Compound, Space group, Theory, G [GPa], Young modulus [GPa]
AlPt2Pa, #194, r²SCAN, 60, 162
Nb3InO9, #14, r²SCAN, 74, 182